crystal, symmetry, system, method, remark, substitutional energy [eV]
Mg1 Sn1 Yb1, "P31m, #157", "In-for-Sn substitution (next to 3 Mg and 6 Yb), 1 in 9", optB86b-vdW, doubtful: it includes the strain energy of another functional's geometry, 1.0
As1 Nb1 O4, "P-1, #2", "Sn-for-As substitution, 1 in 6", LDA, doubtful: it includes the strain energy of another functional's geometry, 0.2
Ga3 In4 Sb7, "I-4m2, #119", "Al-for-Ga substitution (site 2 of 2), 1 in 6", r²SCAN, -, -0.1
Ga3 S2 Se1, -, "Cd-for-Ga substitution (site 4 of 6) in a sheet, 1 in 18", PBEsol, -, 1.4
O6 Sr2 Te1 Zn1, "C2/m, #12", "In-for-Zn substitution, 1 in 4", r²SCAN, -, 0.8
orthorhombic PtSi, Pnma, "Bi substituting for Pt, 1 in 16", PBEsol, -, 5.1
B2 S4 Sr1, "R-3, #148", "P-for-S substitution (2-fold site), 1 in 24", SevenNet-0 (machine-learned potential), doubtful: it relaxed to a cell whose proportions differ from the given one's by over 8%, 1.5
Al4 N3 P1, "Pm, #6", "C-for-N substitution (site 2 of 3), 1 in 12", r²SCAN, -, 3.1
Al7 Ni1, "Fm-3m, #225", "Cu-for-Ni substitution, 1 in 4", r²SCAN, -, 0.6
1T-tantalum disulfide, -, "Y-for-Ta substitution, 1 in 9", r2SCAN+rVV10, -, -1.6
Al1 N2 Sc1, "P4mm, #99", "Ca-for-Sc substitution (site 1 of 3), 1 in 12", r²SCAN, -, 4.6
Cu2 Mg1 Sn1 Te4, "I-42m, #121", "Hf-for-Sn substitution, 1 in 4", HSE06, -, -1.1
Hf3NbMo2N6, R3, "W substituting for Hf (site 3 of 3), 1 in 12", PET-MAD-S 1.6 (machine-learned potential), -, 2.7
Mo7 Pt3 W2, "Pm, #6", "Ti-for-Mo substitution (site 3 of 4), 1 in 14", PBEsol, -, -0.6
B2 Si1 Ta5, "Fmmm, #69", "Ge-for-Si substitution, 1 in 4", MACE-MPA-0 (machine-learned potential), -, 0.8
ZrTiTe4, P2/m, "Bi substituting for Zr, 1 in 4", r2SCAN+rVV10, -, 3.1